{"compound": "CH3CHCH2 adsorbed on Mo(321)", "method": "detailed balance with unit sticking on rev-vdW-DF2", "remark": "this method missed its lab check on binding energies", "base-10 logarithm of the desorption rate constant in s⁻¹ at 200 °C": -1.4, "base-10 logarithm of the desorption rate constant in s⁻¹ at 300 °C": 1.9, "base-10 logarithm of the desorption rate constant in s⁻¹ at 400 °C": 4.1}
{"compound": "CH3F adsorbed on W(110)", "method": "detailed balance with unit sticking on optB88-vdW//rev-vdW-DF2", "remark": "the same calculation in rev-vdW-DF2 missed its lab check on binding energies", "base-10 logarithm of the desorption rate constant in s⁻¹ at 200 °C": 11.4, "base-10 logarithm of the desorption rate constant in s⁻¹ at 300 °C": 11.9, "base-10 logarithm of the desorption rate constant in s⁻¹ at 400 °C": 12.2}
{"compound": "CH3F adsorbed on Al-terminated γ-TiAl(110)", "method": "detailed balance with unit sticking on r2SCAN+rVV10//rev-vdW-DF2", "remark": "the same calculation in rev-vdW-DF2 missed its lab check on binding energies; the slab's lower magnetic state isn't used", "base-10 logarithm of the desorption rate constant in s⁻¹ at 200 °C": 11.6, "base-10 logarithm of the desorption rate constant in s⁻¹ at 300 °C": 12.0, "base-10 logarithm of the desorption rate constant in s⁻¹ at 400 °C": 12.3}
{"compound": "AlFI2 adsorbed on Al-terminated Al3Ta(110)", "method": "detailed balance with unit sticking on RPBE//rev-vdW-DF2", "remark": "the same calculation in rev-vdW-DF2 missed its lab check on binding energies", "base-10 logarithm of the desorption rate constant in s⁻¹ at 200 °C": 0.1, "base-10 logarithm of the desorption rate constant in s⁻¹ at 300 °C": 3.1, "base-10 logarithm of the desorption rate constant in s⁻¹ at 400 °C": 5.2}
{"compound": "CO_ads on rhodium (111)", "method": "detailed balance with unit sticking on rev-vdW-DF2", "remark": "this method missed its lab check on binding energies", "base-10 logarithm of the desorption rate constant in s⁻¹ at 200 °C": -5.7, "base-10 logarithm of the desorption rate constant in s⁻¹ at 300 °C": -1.9, "base-10 logarithm of the desorption rate constant in s⁻¹ at 400 °C": 0.7}
{"compound": "Al(CH3CH(CH2)CH3)3 adsorbed on Al-terminated θ-CuAl2(001)", "method": "detailed balance with unit sticking on r2SCAN+rVV10//rev-vdW-DF2", "remark": "the same calculation in rev-vdW-DF2 missed its lab check on binding energies; some starts fell apart, so it may be short-lived", "base-10 logarithm of the desorption rate constant in s⁻¹ at 200 °C": 4.5, "base-10 logarithm of the desorption rate constant in s⁻¹ at 300 °C": 6.9, "base-10 logarithm of the desorption rate constant in s⁻¹ at 400 °C": 8.6}
{"compound": "CFCOH_ads on copper (111)", "method": "detailed balance with unit sticking on rev-vdW-DF2", "remark": "this method missed its lab check on binding energies", "base-10 logarithm of the desorption rate constant in s⁻¹ at 200 °C": -9.9, "base-10 logarithm of the desorption rate constant in s⁻¹ at 300 °C": -5.0, "base-10 logarithm of the desorption rate constant in s⁻¹ at 400 °C": -1.6}
{"compound": "adsorbed SiI₃OC(CH₃)(CHC(CH₃)(O)) on IrSi(011) (Si termination, lattice parameters b < a < c)", "method": "detailed balance with unit sticking on r2SCAN+rVV10//rev-vdW-DF2", "remark": "the same calculation in rev-vdW-DF2 missed its lab check on binding energies; a lower, chelated state may have been missed", "base-10 logarithm of the desorption rate constant in s⁻¹ at 200 °C": -10.5, "base-10 logarithm of the desorption rate constant in s⁻¹ at 300 °C": -5.2, "base-10 logarithm of the desorption rate constant in s⁻¹ at 400 °C": -1.5}